DFT results

formula & symmetry & system & functional & remark & result \\
\hline
m-ZrO$_{2}$ & - & Mg$_\text{Zr}$, charge -1, spin 1/2, about C1 symmetry, nucleus: Zr with 7 O at 2.03 to 2.25 Å, 2.2 Å from the atom with the most spin & r2SCAN on HSE06 geometries & this charge is never the stable one & ⁹¹Zr quadrupole coupling constant C$_{Q}$ 14.7 MHz; ∫(ρ↑ − ρ↓) dV over the atom's Voronoi cell -0.014 electrons \\
HfZrO$_{4}$ & #7 & Ti$_\text{Hf}$, polar orthorhombic phase, Hf and Zr in alternate (001) planes, charge +2, spin 1, about C1 symmetry, nucleus: Zr with 7 O at 2.10 to 2.23 Å, 2.19 Å from the atom with the most spin & HSE06 & not checked against measurements; a lower, rearranged state exists; the sign means little, as η is near 1 & ⁹¹Zr quadrupole coupling constant C$_{Q}$ 17.9 MHz; quadrupole asymmetry parameter 0.95 \\